Computed values

r2SCAN run on intermetallic La4Ir2In5 (P2/m) finished: closest La–Ir contact distance = 2.86 Å, closest Ir–In contact distance = 2.94 Å, NN In–In separation = 3.01 Å
r2SCAN run on Ti6CO2 (Pnnm) finished: Ti 3d orbital occupancy per atom = 2.8, band center ε_3d − EF of occupied Ti states = -1.75 eV, C 2p orbital occupancy per atom = 3.4, band center ε_2p − EF of occupied C states = -3.75 eV, O 2p orbital occupancy per atom = 4.9, band center ε_2p − EF of occupied O states = -7.32 eV
r2SCAN run on iron cobalt arsenide (Fe3CoAs8) (P2/m) finished: Co atomic magnetic moment μ(Co) = 0.64 Bohr magnetons
r2SCAN run on barium bromapatite (Ba5(PO4)3Br) finished: K/μ = 2.10, longitudinal sound velocity = 4.66 km/s, vt = 2.52 km/s, average sound velocity = 2.81 km/s, Debye temperature = 325 K, κph,min = 0.81 W/m-K
r2SCAN run on intermetallic Y3Sc4 (C2/m) finished: Fermi-level DOS projected onto Y 4d orbitals (per eV per Y atom) = 0.90, Fermi-level DOS projected onto Sc 3d orbitals (per eV per Sc atom) = 0.94
r2SCAN run on intermetallic TaNb2Rh (P4_2/mmc) finished: Fermi-level DOS projected onto Ta 5d orbitals (per eV per Ta atom) = 0.42, Fermi-level DOS projected onto Nb 4d orbitals (per eV per Nb atom) = 0.51, Fermi-level DOS projected onto Rh 4d orbitals (per eV per Rh atom) = 0.36
r2SCAN+U+rVV10 run on zinc manganese chloride (ZnMnCl4) (P2/m) finished: principal component of the electric field gradient at the zinc site = 0.69 ×10²¹ V/m², zinc electric field gradient (EFG) asymmetry parameter = 0.17, magnitude of the Zn quadrupole coupling constant = 2.04 MHz, highest NQR transition frequency for Zn = 0.607 MHz, principal component of the electric field gradient at the manganese site = 0.93 ×10²¹ V/m², manganese electric field gradient (EFG) asymmetry parameter = 0.46
HSE06 run on As2Ba6BiP (P2_1/c) finished: calculated electronic band gap = 1.21 eV